With ωB97X-D3(BJ), we obtain for gaseous TeF6⁻ (doublet, anion of: tellurium hexafluoride) a vibrational zero-point energy of 0.281 eV, a lowest harmonic frequency of 107 1/cm and a maximum harmonic vibrational wavenumber of 584 1/cm.

Calculations on the reaction OH* + CF3COOH → O2CCF3* + H2O on amorphous SiO2 with 4.1 OH per nm² (1.45 nm² cell) with rev-vdW-DF2//r2SCAN+rVV10 (remark: r2SCAN+rVV10 missed its lab check on barriers; one patch of a glass that a learned potential made; the slab has a lower form) yield an activation energy from the adsorbed state of 1.10 eV and a transition-state level, with the zero of energy at the separated reactants of 0.17 eV.